compound & symmetry & functional & remark & formation energy [eV/atom] \\
\hline
MgAl2HfO6 & R3 & LAK & doubtful: it includes the strain energy of another functional's geometry & -3.39 \\
SrMnNiGa2 & C2, #5 & r²SCAN & doubtful: it includes the strain energy of another functional's geometry & -0.29 \\
As5SbS4Te5 & P3m1, #156 & GAM & doubtful: it includes the strain energy of another functional's geometry & 0.22 \\
CdPb4Se5 & I4/mmm, #139 & vdW-DF3-opt1 & doubtful: it includes the strain energy of another functional's geometry & -0.53 \\
Sc2Y2GaN5 & R-3m, #166 & GGA-PBEsol & - & -1.51 \\
HfTi2Pt & Ama2 & HSE & - & -0.62 \\
Gd3Pt2In3 & P-62m, #189 & GGA-PBEsol & - & -0.88 \\
TiSn3Se8 & P-3m1, #164 & HSE & doubtful: it includes the strain energy of another functional's geometry & -0.57 \\
Rb2BaPb2Te4 & C2/m, #12 & PET-OMat-S (machine-learned potential) & - & -0.91 \\
WCrSi4C6 & P3m1, #156 & GGA-PBEsol & - & 0.11 \\
ordered LaZn1.5Cd2.5 & C2, #5 & optB88-vdW & doubtful: it includes the strain energy of another functional's geometry & -0.24 \\
ordered TiSe1.75Te0.25 & P3m1, #156 & optB88-vdW & doubtful: it includes the strain energy of another functional's geometry & -1.12 \\
BaSrHfS4 & P21/m & MS1 & doubtful: it includes the strain energy of another functional's geometry & -2.00 \\
ordered Sn0.6Si0.4 & Imma, #74 & AM05 & - & 0.14 \\
Co5Ni3 & Cmmm, #65 & GGA-PBEsol & - & 0.01 \\
In2Al3PAs4 & Imm2, #44 & PET-OMat-S (machine-learned potential) & - & -0.38 \\
Sr4Hg3Ga & Pmm2, #25 & r²SCAN & - & -0.52 \\
SnBi2Se2Te2 & I-4m2 & GGA-PBEsol & - & -0.19 \\
Pd2CuSn & Pmmn, #59 & r2SCAN-L & doubtful: it includes the strain energy of another functional's geometry & -0.35 \\
K2PtC6N6 & P-31m, #162 & AM05 & doubtful: it includes the strain energy of another functional's geometry & 0.08 \\
AlB3N4 & Amm2 & HSE & doubtful: it includes the strain energy of another functional's geometry & -1.05 \\
SrCoZnGa2 & P4/mmm, #123 & MACE-MPA-0 (machine-learned potential) & - & -0.33 \\
ordered Sn2.5Ge1.5C & R3m, #160 & GGA-PBEsol & - & 0.56 \\
Sc2MnCuGa4 & Amm2 & GAM & doubtful: it includes the strain energy of another functional's geometry & -0.38 \\